| crystal | symmetry | theory | magnetic moment per atom [μB per atom] |
|---|---|---|---|
| Cs2LiFeF6 | P-3m1 | DFT-HSE06 | 0.0 |